First-principles data

With r2SCAN+rVV10 with HSE06 band edges, we obtain for KLaO2(10-14) covered by GeSe(001) a hole barrier from GeSe into KLaO2 of 2.44 eV and an electron barrier from KLaO2 into GeSe of -1.36 eV.